Formula, Space group, Case, Functional, Result
BaBiO2I, I4mm, +6.75% shear strain between [100] and [001], r2SCAN, static dielectric constant 24.6
Ba₂SrO₃, "Cmcm, orthorhombic", at a pressure of 1.5 GPa, HSE06, volume 18.9 Å³/atom